Zn₈Si₁₈O₄₇B₂ (C2, no. 5) (gap: HSE06, wavelength: 355, thickness: 500) was studied in r2SCAN with independent particles and HSE06's gap, at 355 nm, where its n at 355 nm (for ħω < direct E_g) equals 1.56 and its Δn at 355 nm (for hν < direct E_g) equals 0.014.